Calculated properties

r2SCAN predicts that SrCd (space group Pm-3m) has a distance between the nearest strontium and cadmium atoms of 3.50 Å.

r2SCAN gives BaAcNpN$_{4}$ (space group I4mm) a distance between the nearest neptunium and nitrogen atoms of 2.01 Å, a distance between the nearest barium and nitrogen atoms of 2.68 Å and a distance between the nearest actinium and nitrogen atoms of 2.70 Å.

r2SCAN+rVV10 gives Ba$_{4}$TiSb$_{4}$ (space group P4$_{2}$/nmc) a distance between the nearest titanium and antimony atoms of 2.68 Å and a distance between the nearest barium and antimony atoms of 3.54 Å.

r2SCAN+U gives CoIn$_{2}$SnO$_{6}$ (space group R3) a distance between the nearest tin and oxygen atoms of 2.04 Å, a distance between the nearest cobalt and oxygen atoms of 2.07 Å and a distance between the nearest indium and oxygen atoms of 2.12 Å.

r2SCAN predicts that Y$_{5}$ScAl$_{4}$ (space group P4/mmm) has a distance between the nearest yttrium and aluminum atoms of 3.11 Å and a distance between the nearest yttrium and scandium atoms of 3.42 Å.

r2SCAN predicts that ZrIr2Zn (space group P4/mmm) has a distance between the nearest iridium and zinc atoms of 2.74 Å and a distance between the nearest zirconium and iridium atoms of 2.74 Å.

r2SCAN gives Ba$_{3}$Au$_{2}$Sn$_{2}$ (space group C2/m) a distance between the nearest gold and tin atoms of 2.87 Å and a distance between the nearest barium and gold atoms of 3.33 Å.

r2SCAN gives CaGeP$_{2}$ (space group I-42d) a distance between the nearest germanium and phosphorus atoms of 2.31 Å and a distance between the nearest calcium and phosphorus atoms of 2.89 Å.

r2SCAN gives Li7Sn3 (space group P21/m) a nearest-neighbour Li–Li distance of 2.78 Å and a distance between the nearest lithium and tin atoms of 2.80 Å.

r2SCAN+rVV10 predicts that RbNaAsS3 (space group C2/m) has a distance between the nearest arsenic and sulfur atoms of 2.15 Å, a distance between the nearest sodium and sulfur atoms of 2.87 Å and a distance between the nearest rubidium and sulfur atoms of 3.24 Å.

r2SCAN predicts that Ti$_{2}$GaSb$_{3}$ (space group P-4m2) has a distance between the nearest gallium and antimony atoms of 2.70 Å, a distance between the nearest titanium and gallium atoms of 2.88 Å and a distance between the nearest titanium and antimony atoms of 2.88 Å.

r2SCAN gives YTi2Fe9 (space group R-3m) a nearest-neighbour Fe–Fe distance of 2.40 Å, a distance between the nearest titanium and iron atoms of 2.81 Å and a distance between the nearest yttrium and iron atoms of 2.85 Å.

r2SCAN gives Sc$_{3}$MnGa$_{2}$ (space group Cmmm) a distance between the nearest scandium and gallium atoms of 2.82 Å and a distance between the nearest scandium and manganese atoms of 2.90 Å.

r2SCAN gives HfTi3Ga4 (space group Pmma) a nearest-neighbour Ga–Ga distance of 2.76 Å, a distance between the nearest titanium and gallium atoms of 2.76 Å and a distance between the nearest hafnium and titanium atoms of 2.86 Å.

r2SCAN predicts that Ca2IrAu3Ga4 (space group P-4m2) has a distance between the nearest gold and gallium atoms of 2.53 Å, a distance between the nearest iridium and gallium atoms of 2.54 Å and a distance between the nearest calcium and gold atoms of 3.18 Å.

r2SCAN gives Zr$_{2}$Pt$_{3}$Ga$_{5}$ (space group Cmc2$_{1}$) a distance between the nearest platinum and gallium atoms of 2.50 Å, a distance between the nearest zirconium and platinum atoms of 2.73 Å and a distance between the nearest zirconium and gallium atoms of 2.88 Å.

r2SCAN predicts that TiNbSnC (space group P-3m1) has a distance between the nearest titanium and carbon atoms of 2.15 Å, a distance between the nearest niobium and carbon atoms of 2.19 Å and a distance between the nearest titanium and tin atoms of 2.95 Å.

r2SCAN predicts that TiO$_{2}$ (space group Pbcn) has a distance between the nearest titanium and oxygen atoms of 1.86 Å.

r2SCAN gives Ta$_{4}$CoNi (space group I422) a distance between the nearest cobalt and nickel atoms of 2.45 Å and a distance between the nearest tantalum and cobalt atoms of 2.61 Å.

r2SCAN gives Pd$_{3}$SnO$_{6}$ (space group Cmmm) a distance between the nearest palladium and oxygen atoms of 1.97 Å and a distance between the nearest tin and oxygen atoms of 2.15 Å.

r2SCAN predicts that ErReB4 (space group Pbam) has a nearest-neighbour B–B distance of 1.73 Å, a distance between the nearest rhenium and boron atoms of 2.31 Å and a distance between the nearest erbium and boron atoms of 2.64 Å.

r2SCAN gives CaCuSeF (space group P4/nmm) a distance between the nearest calcium and fluorine atoms of 2.34 Å and a distance between the nearest copper and selenium atoms of 2.50 Å.

r2SCAN+U predicts that Th$_{9}$PuO$_{20}$ (space group P-1) has a distance between the nearest plutonium and oxygen atoms of 2.37 Å and a distance between the nearest thorium and oxygen atoms of 2.41 Å.

r2SCAN gives Rb2(AsF6)F2 (space group C2/m) a distance between the nearest arsenic and fluorine atoms of 1.73 Å, a nearest-neighbour F–F distance of 1.97 Å and a distance between the nearest rubidium and fluorine atoms of 2.74 Å.